Task: estimate the rev-vdW-DF2 result for the niobium tungsten telluride NbWTe4 (P-6m2).
Answer: stiffness matrix element C44 19.67 GPa and Poisson's ratio νH in the Hill approximation 0.226

Task: estimate the PET-MAD-S 1.6 (machine-learned potential) result for La2Pt4Ga3Al3 intermetallic (P6/mmm).
Answer: stiffness matrix element C44 46.10 GPa and maximum zone-centre phonon frequency ω_max of the modelled cell 399.2 cm-1

Task: estimate the PET-MAD-S 1.6+D3(BJ) (machine-learned potential) result for Al4As3Sb (R3m).
Answer: stiffness matrix element C44 32.51 GPa, Poisson's ratio νH in the Hill approximation 0.266, empirically estimated Vickers hardness 5.432 GPa, speed of sound (longitudinal, polycrystalline) 5.372 km/s, S-wave velocity of the polycrystalline material 3.033 km/s and Debye temperature ΘD from the average sound velocity 347.6 K

Q: What does EAM (force field) give for Co2AgCu intermetallic (P4mm)?
A: The stiffness matrix element C44 is 67.36 GPa, the Poisson's ratio νH in the Hill approximation is 0.351, the speed of sound (longitudinal, polycrystalline) is 4.602 km/s, the S-wave velocity of the polycrystalline material is 2.204 km/s and the Debye temperature ΘD from the average sound velocity is 313.0 K.